First-principles data

## Mg6Te5Se [C2/m], -3.6% uniaxial strain along [010]
LAK results
volume per atom: 25 Å^3/atom

## Hf₄Ti₂SiGe₃ [Amm2], under uniaxial strain of -2.4% in the [100] direction
SOGGA results
volume per atom: 17 Å^3/atom

## SiCl₃ [R3̄]
DD-r2SCANH results
calculated minimum direct band gap: 8.727 eV

## CsHBr₂ [I4/mcm]
PBEsol results
elastic stiffness constant C33: 15.15 GPa
elastic stiffness constant C44: 4.84 GPa
Hill-averaged Poisson ratio: 0.307
longitudinal wave velocity of the polycrystalline aggregate: 2.206 km s⁻¹
v_t (polycrystal): 1.164 km s⁻¹
elastic Debye temperature θ_D: 120.1 K

## TaWZr₂S₈ [P3m1]
LDA results
density of electronic states g(E) within roughly 0.4 eV on either side of the Fermi level: 0.313 states/eV per atom

## Sr₂Cu₂O₅ [Pbam], under uniaxial strain of +2.4% in the [100] direction
HSE06 results
remark: doubtful
calculated E_g: 0.5 eV

## YHf4Mn5 [P4/mmm]
PBEsol+DMFT results
maximum long-time d-shell magnetic moment in the paramagnetic phase: 1.700 μB
highest instantaneous on-site magnetic moment of the d electrons: 2.480 μB
mass enhancement m*/m: 2.326

## Hf3Co2Ni2Si5 [Pmm2]
MACE-MPA-0 (machine-learned potential) results
volume per atom: 15 Å^3/atom

## NbW2S3Te3 [Cm]
HSE06+D3(BJ) results
density of electronic states g(E) within roughly 0.2 eV on either side of the Fermi level: 0.283 states/eV per atom

## CrAl₂S₄ [P1̄]
r2SCAN results
remark: doubtful: it includes the strain energy of another functional's geometry
formation energy: -1.1 eV atom⁻¹

## CaTiSe₃ [Pm3̄m]
r2SCAN+rVV10 results
R(589 nm): 62.77 %
index of refraction at 589 nm: 2.037
extinction coefficient at 589 nm: 3.559
index of refraction at 193 nm: 1.654
extinction coefficient at 193 nm: 1.139

## cadmium tin diphosphide [P4̄m2]
BLYP results
volume per atom: 28 Å^3/atom